First-principles data

- rhombohedral In6WO12 [R-3, rhombohedral]: G0W0@r2SCAN G0W0 Fermi surface complexity factor for electrons 1, G₀W₀ conduction-band effective mass in the light-mass direction 0.24 mₑ, G0W0 electron effective mass along the heaviest direction 0.25 mₑ, assured electron complexity factor (G0W0) 1, assured electron density-of-states effective mass (G0W0) 0.24 mₑ
- orthorhombic YMgIr [Pnma, orthorhombic]: DFT (r2SCAN) cell volume per atom 20.4 Å^3/atom
- Mn2Pt5Ge [Pbam]: r2SCAN, with independent particles k (film, λ = 365 nm) 2.73, film refractive index at 365 nm 2.54
- tetragonal AgMg2AlTe4 [I-4, tetragonal]: a fit to the RPA's screening (on r2SCAN's bands) range-separation parameter 1.12 Å⁻¹
- LiGe2N3 [Cmc21]: G0W0@r2SCAN (with r2SCAN's spin-orbit coupling added) calculated lowest direct G₀W₀ quasiparticle gap including SOC 4.78 eV, calculated G₀W₀+SOC gap difference Eg(direct) − Eg(fundamental) 0.00 eV
- Cs2NiCl5 [P4/mmm]: Boltzmann equation in r2SCAN (remark: without scattering by spins) κph anisotropy ratio (max/min, 300 K, r2SCAN-BTE) 1.91, minimum principal component of κph(300 K) from the BTE at the r²SCAN level 0.46 W/mK, directionally averaged lattice contribution to the thermal conductivity at 300 K (DFT, r2SCAN) 0.60 W/mK
- tetragonal Ba5Bi2O2 [P4/mmm, tetragonal]: the Bethe-Salpeter equation for an X-ray absorption spectrum (on r2SCAN's bands) X-ray absorption cross section at the first maximum of the oxygen K edge from the Bethe–Salpeter equation 1.91 Mb
- orthorhombic MnIr2 [Immm, orthorhombic]: DFT (r2SCAN) density ρ 17.60 g/cm³, signed distance to the hull of all other phases (positive above) 95 meV/atom, cohesive energy 6.04 eV/atom, density of states at the Fermi energy 0.85 per eV per atom
- Sc2PS [R-3m]: DFT (r2SCAN) incompressibility 102 GPa
- (112)-oriented tetragonal RbPb2Sn2 surface [I4/mmm, tetragonal]: r2SCAN+rVV10 γ_surf 0.40 J m⁻²
- Ba5Bi3O [I4/mcm]: r2SCAN+rVV10 density ρ 6.40 g/cm³, signed distance to the hull of all other phases (positive above) 4 meV/atom, cohesive energy 3.99 eV/atom
- monoclinic Ag3SbSe2S2 [C2, monoclinic]: r2SCAN+rVV10 cell volume per atom 24.3 Å^3/atom
- tetragonal Cr2Ga [I4/mmm, tetragonal]: Meep, on r2SCAN extinction ratio of the wire grid at 248 nm 29.8 dB, transmission of the wire grid at 248 nm 46 %
- trigonal Hf3IrCu2 [P-3m1, trigonal]: DFT (r2SCAN) calculated band gap Eg 0.00 eV
- Mg3CdSe4 [Pmn21], temperature: 300: r2SCAN+rVV10 c-axis lattice thermal conductivity at 300 K from the Boltzmann transport equation with r2SCAN 6.61 W/mK
- Tl3TaSe4 [I-43m]: r2SCAN+rVV10 incompressibility 26 GPa
- hexagonal caesium auride oxide (Cs3AuO) [P6_3/mmc, hexagonal], (10-10) surface: DFT (r2SCAN) γ_surf 0.10 J m⁻²
- cubic AsTe [Fm-3m, cubic]: DFT (PBEsol) ρ(300 K) 9.9 μΩ cm
- tetragonal La4Co [I4_1/amd, tetragonal]: DFT (r2SCAN) ρ(300 K) for 8 nm × 8 nm wire (r2SCAN, SOC-corrected where applicable) 188.7 μΩ cm, Drude transport lifetime τtr at T = 300 K 3.83 fs, phonon-limited resistivity at 77 K from the Ziman formula (r2SCAN, including any spin-orbit correction) 44.21 μΩ cm, plasma energy ħω_p (r2SCAN) 2.56 eV, relative increase in electron-phonon resistivity with temperature at 300 K in r²SCAN (spin-orbit correction included, if any) 0.339 % per K, ρ_max/ρ_min over directions (r2SCAN, SOC-corrected where applicable) 1.78
- (001)-oriented tetragonal LaHf2Ir2 surface [I4/mmm, tetragonal]: DFT (r2SCAN) workfunction 2.93 eV
- (111)-oriented monoclinic Sr2CaWO6 surface: r2SCAN+rVV10 γ_surf 1.36 J m⁻²
- orthorhombic Bi2ScS4Br [Pnma, orthorhombic]: r2SCAN+rVV10 magnetization M 0.00 μ_B/atom
- tetragonal MgHgZn2S4 [I-42m, tetragonal], temperature: 300: Boltzmann equation in the hybrid HSE06 mean phonon thermal conductivity at 300 K from Boltzmann transport with the HSE06 hybrid functional 4.92 W/mK, phonon thermal conductivity κph in the direction where it is lowest, from the Boltzmann equation with HSE06 at 300 K 4.37 W/mK, highest-to-lowest directional ratio of lattice thermal conductivity κl at 300 K obtained by solving the BTE with HSE06 1.19, phonon ⟨Γ/ω⟩ at 300 K (HSE06, BTE) 1.67 %, relative coherence contribution to the lattice thermal conductivity at 300 K (BTE, HSE06) 2.42 %
- rhodochrosite (manganese(II) carbonate), (10-14) surface: DFT (r2SCAN) ionization energy 5.68 eV
- dolomite-type MgSn(BO3)2, temperature: 300: Boltzmann equation in PET-MAD, on a structure that the potential relaxed and DFT didn't coherence (tunnelling) conductivity normalised to total κL at 300 K (BTE, MLIP force constants) 2.00 %, four-phonon scattering fraction for heat-carrying phonons at 300 K (BTE, MLIP) 3.1 %, phonon MFP at 50% of cumulative κL at 300 K from the Boltzmann transport equation with an MLIP 49.3 nm, a-axis lattice thermal conductivity at 300 K (BTE, machine-learned potential) 14.92 W/mK, lattice thermal conductivity along the b axis at 300 K from the Boltzmann transport equation with a machine-learning potential 14.92 W/mK, c-axis lattice thermal conductivity at 300 K from the Boltzmann transport equation with a machine-learned potential 10.90 W/mK
- monoclinic Mg2Si5N8 [Cc, monoclinic]: Meep, on r2SCAN with the gap of HSE06 extinction ratio of the wire grid at 193 nm 5.2 dB, transmission of the wire grid at 193 nm 68 %
- (041)-oriented orthorhombic CsGdCdTe3 surface [Cmcm, orthorhombic]: r2SCAN+rVV10 γ_surf 0.40 J m⁻²
- (001)-oriented monoclinic As2Se2S surface [C2/m, monoclinic]: r2SCAN+rVV10 γ_surf 0.26 J m⁻²
- Sr2Bi2O2S3 [C2/m]: hybrid DFT (HSE06) calculated band gap Eg 2.04 eV
- orthorhombic TlAlSiO4 [Pnma, orthorhombic]: DFT (r2SCAN) incompressibility 64 GPa
- rhombohedral lead metagermanate (PbGeO3) [R-3, rhombohedral]: r2SCAN+rVV10 magnetization M 0.00 μ_B/atom
- monoclinic Li2SnS3 [C2/c, monoclinic]: phonons at Γ and the response to a field (r2SCAN+rVV10) static permittivity entered in the AMSET transport calculation 19.6, effective polar phonon energy 43 meV